Simulation summary

| compound | space group | system | theory | remark | on-site force constant of S (softest direction) [eV/Å²] | on-site force constant of S (intermediate direction) [eV/Å²] | on-site force constant of S (stiffest direction) [eV/Å²] |
|---|---|---|---|---|---|---|---|
| beta-Si3N4 | P63/m | S on N's site, 2c (on the threefold axis) N site, charge +1 | HSE06 hybrid DFT | its small supercell probably lowers the symmetry | 6.4 | 30.2 | 30.2 |